Computed values

Compound & Case & Method & Remark & Shift of the vacuum level from the unmodified surface, relative to the potential deep in the slab [eV] \\
\hline
a rearranged form of hydroxylated hexagonal La2O3(0001), with OH, after replacing 5.0 OH per nm² by F & 1.20 nm² cell & RPBE//r2SCAN+rVV10 & - & 0.56 \\
AlN(10-10), with one F on each top Al and one H on each top N, after replacing 4.3 N per nm² by 3 F each & 0.93 nm² cell & HSE06//r2SCAN+rVV10 & a rebuilt layer, which a real surface needn't reach & -2.14 \\